When the gas-phase dissociative ionization e⁻ + nHexNH2 → NH2CH2CH2CH2CH2⁺ (rearranged) + C2H5 + 2 e⁻ (parent molecule: hexylamine) is calculated with B2GP-PLYP-D3(BJ)//ωB97X-D3(BJ) (remark: this method's mean absolute error is over its lab check's limit), the minimum energy thermochemically required for the reaction at 0 K is 8.74 eV.
When the gas-phase ion-pair formation e⁻ + GeH2Me2 → GeHMe2⁺ + H⁻ + e⁻ is calculated with B2GP-PLYP-D3(BJ)//ωB97X-D3(BJ) (remark: not checked against measurements), the minimum energy thermochemically required for the reaction at 0 K is 9.74 eV.
We ran r2SCAN-D4//ωB97X-D3(BJ) on the gas-phase dissociative electron attachment e⁻ + Cr(PF3)2 → Cr(PF3) + PF3⁻ (remark: not checked against measurements) and found that its minimum energy thermochemically required for the reaction at 0 K is 0.64 eV.
We ran CCSD(T)//ωB97X-D3(BJ) on the electron-induced dipolar dissociation of gaseous GeCl(OH) into Cl⁻ and Ge(OH)⁺ (remark: not checked against measurements) and found that its minimum energy thermochemically required for the reaction at 0 K is 7.60 eV.
When the gas-phase dissociative electron attachment e⁻ + SiMe(NMe2)2 → SiMe(NMe2) + NMe2⁻ is calculated with B2GP-PLYP-D3(BJ)//ωB97X-D3(BJ) (remark: not checked against measurements), the minimum energy thermochemically required for the reaction at 0 K is 1.80 eV.
We ran CCSD(T)//ωB97X-D3(BJ) on the gas-phase dissociative ionization e⁻ + Ge(vinyl) → Ge + C2H3⁺ + 2 e⁻ (remark: not checked against measurements; an atom's spin-orbit lowering may be too small) and found that its minimum energy thermochemically required for the reaction at 0 K is 11.61 eV.
We ran CCSD(T)//ωB97X-D3(BJ) on the gas-phase dissociative electron attachment e⁻ + AlMe3(CO) → AlMe2(CO)⁻ + CH3 (remark: not checked against measurements) and found that its minimum energy thermochemically required for the reaction at 0 K is 2.49 eV.
We ran ωB97M-V//ωB97X-D3(BJ) on the gas-phase dissociative electron attachment e⁻ + Sc(SH) → Sc + SH⁻ (remark: not checked against measurements; a ground state's spin is unsure; spin-contaminated) and found that its minimum energy thermochemically required for the reaction at 0 K is 0.93 eV.
We ran B2GP-PLYP-D3(BJ)//ωB97X-D3(BJ) on the gas-phase ion-pair formation e⁻ + ZrEtCl2 → ZrEtCl⁺ + Cl⁻ + e⁻ (remark: not checked against measurements) and found that its minimum energy thermochemically required for the reaction at 0 K is 8.20 eV.
We ran CCSD(T)//ωB97X-D3(BJ) on the gas-phase electron-impact dissociative ionization PtO3 + e⁻ → O⁺ + PtO2 + 2e⁻ (remark: not checked against measurements; some of this molecule's thresholds have a large triples correction) and found that its minimum energy thermochemically required for the reaction at 0 K is 15.53 eV.
When the gas-phase dissociative electron attachment e⁻ + SiMe2(OiPr) → SiMe2 + OiPr⁻ is calculated with B2GP-PLYP-D3(BJ)//ωB97X-D3(BJ) (remark: not checked against measurements), the minimum energy thermochemically required for the reaction at 0 K is 2.14 eV.
We ran PBE0-D3(BJ)//ωB97X-D3(BJ) on the gas-phase ion-pair formation e⁻ + ZnMe(NiPr2) → Zn(NiPr2)⁺ + CH3⁻ + e⁻ (remark: not checked against measurements; a ground state's spin is unsure) and found that its minimum energy thermochemically required for the reaction at 0 K is 10.07 eV.
When the gas-phase dissociative electron attachment e⁻ + B(OiPr)2 → B(OiPr) + OiPr⁻ is calculated with ωB97M-V//ωB97X-D3(BJ) (remark: not checked against measurements), the minimum energy thermochemically required for the reaction at 0 K is 1.80 eV.
We ran PBE0-D3(BJ)//ωB97X-D3(BJ) on the gas-phase ion-pair formation e⁻ + SnMe2(NH2) → SnMe(NH2)⁺ + CH3⁻ + e⁻ (remark: not checked against measurements) and found that its minimum energy thermochemically required for the reaction at 0 K is 9.25 eV.
We ran r2SCAN-D4//ωB97X-D3(BJ) on dissociative electron attachment to gas-phase Sn(GeH3)Cl3 forming GeH3⁻ and SnCl3 (remark: not checked against measurements) and found that its minimum energy thermochemically required for the reaction at 0 K is 0.89 eV.
We ran B2GP-PLYP-D3(BJ)//ωB97X-D3(BJ) on the gas-phase dissociative ionization e⁻ + TiCl3(OtBu) → TiCl3⁺ + OtBu + 2 e⁻ (remark: not checked against measurements) and found that its minimum energy thermochemically required for the reaction at 0 K is 13.30 eV.
When the SiF + Cl⁻ channel of DEA to gaseous SiFCl is calculated with CCSD(T)//ωB97X-D3(BJ) (remark: not checked against measurements), the minimum energy thermochemically required for the reaction at 0 K is 1.09 eV.
We ran ωB97M-V//ωB97X-D3(BJ) on the MoF2 + S⁻ channel of DEA to gaseous MoSF2 (remark: not checked against measurements) and found that its minimum energy thermochemically required for the reaction at 0 K is 2.38 eV.
When the gas-phase electron-impact dissociative ionization Co(SiH3) + e⁻ → SiH3⁺ + Co + 2e⁻ is calculated with PBE0-D3(BJ)//ωB97X-D3(BJ) (remark: not checked against measurements), the minimum energy thermochemically required for the reaction at 0 K is 10.62 eV.
When the gas-phase electron-impact dissociative ionization GeCl2 + e⁻ → Cl⁺ + GeCl + 2e⁻ is calculated with B2GP-PLYP-D3(BJ)//ωB97X-D3(BJ) (remark: not checked against measurements), the minimum energy thermochemically required for the reaction at 0 K is 16.93 eV.
We ran PBE0-D3(BJ)//ωB97X-D3(BJ) on the gas-phase ion-pair process e⁻ + GeH2(NH2)2 → GeH2(NH2)⁺ + NH2⁻ + e⁻ (remark: not checked against measurements) and found that its minimum energy thermochemically required for the reaction at 0 K is 9.80 eV.
When the gas-phase dissociative ionization e⁻ + Ir(MeCp)(CO) → Ir(CO) + MeCp⁺ + 2 e⁻ is calculated with PBE0-D3(BJ)//ωB97X-D3(BJ) (remark: not checked against measurements; a ground state's spin is unsure), the minimum energy thermochemically required for the reaction at 0 K is 11.10 eV.
When the gas-phase dissociative electron attachment e⁻ + SiMe3(NHMe) → SiMe2(NHMe)⁻ + CH3 is calculated with B2GP-PLYP-D3(BJ)//ωB97X-D3(BJ) (remark: not checked against measurements), the minimum energy thermochemically required for the reaction at 0 K is 3.12 eV.
When the gas-phase dissociative electron attachment e⁻ + SiEt(OMe)2 → SiEt(OMe) + OCH3⁻ is calculated with ωB97M-V//ωB97X-D3(BJ) (remark: not checked against measurements), the minimum energy thermochemically required for the reaction at 0 K is 1.71 eV.